Compound & System & Theory & Remark & Result \\
\hline
Hf(NEtMe)4 adsorbed on chlorinated monoclinic HfO2(-111), with 2.3 terminal Cl and 6.9 bridging Cl per nm² & coverage 0.76 per nm², intact & rev-vdW-DF2//r2SCAN+rVV10 & not checked against measurements & E$_{ads}$ (negative for stable adsorption) -0.78 eV \\
missing O atom near the interface of a GeO$_2$ film on Ge(001) & 5.1 Å into the amorphous GeO2 from interface 2, total charge 0, reaction: Ge-Ge + a free H atom → Ge• + H-Ge, or a bridge of H & r2SCAN+rVV10 & one path at one site in one model; the start was held apart, and is no minimum; may include a change elsewhere in the stack; not checked against measurements & reaction energy ΔE$_r$ (E$_{FS}$ − E$_{IS}$) -2.15 eV \\